DFT results

Sc4PdNi2Zn [R-3m] / HSE06 (remark: doubtful: it includes the strain energy of another functional's geometry) / formation energy per atom: -0.59 eV atom⁻¹